Computed values

Ca2AgZn3Sn4 [C222] was studied in GGA-PBEsol, where its density of states within about 0.4 eV of the Fermi level equals 0.248 states/eV per atom.